Computed values

DFT-HSE06 run on BiIn5(10-10) slab in R32, No. 155, 6.6 Å thick film finished: computed bandgap = 0.00 eV